Simulation summary

When TiC(111)/4H-SiC(0001) interface with As substituted for Si (0.76×10¹⁴ per cm²) is calculated with DFT-r2SCAN (remark: an idealized interface; this method failed its lab check on Si and Ge), the electron barrier change due to interface doping, Φ_Bn(doped) − Φ_Bn(clean) is -0.02 eV.